DFT results

Crystal; Space group; System; Functional; Calculated E_g with SOC (negative values indicate band overlap) [eV]
Li2Hf2IrPtAlSn; R3m; temperature: 300, doping: 20; r2SCAN's bands with HSE06's correction to the gap (with spin-orbit coupling); 1.92